DFT results

According to PET-OMat-S (machine-learned potential), orthorhombic ordered Ge0.5Si0.5O2 (space group Cmmm) ((001) plane strained biaxially by -2%) has a wavenumber of the lowest-lying optical phonon at the Brillouin zone centre (negative if imaginary) of 175.1 1/cm. At the PBE level, tetragonal AlCd3 (space group P4/mmm) (lattice fixed to that of Ga3Al) (remark: doubtful) shows a wavenumber of the lowest-lying optical phonon at the Brillouin zone centre (negative if imaginary) of 61.89 1/cm.